Calculated properties

| Compound | Space group | Case | Theory | Density of states within about 0.2 eV of the Fermi level [states/eV per atom] | Largest spin moment on one atom [μB] |
|---|---|---|---|---|---|
| Pt2CuPbO6 | Cmmm | lattice parameters set to PbPdPt2O6 values | LAK | 0.616 | 0.000 |